{"formula": "reaction Mo(N(CH3)2)4(g) + 4 HI(g) → Mo(s) + 2 CH3NCH2(g) + 4 CH3I(g) + 2 NH3(g)", "xc": "r2SCAN+rVV10//rev-vdW-DF2", "remark": "this method missed its lab check, putting depositions too far uphill", "reaction energy (electronic) [eV]": -0.33, "reaction free energy at 200 °C with each gas at 1 bar [eV]": -2.62, "reaction free energy at 300 °C with each gas at 1 bar [eV]": -3.12, "reaction free energy at 400 °C with each gas at 1 bar [eV]": -3.61}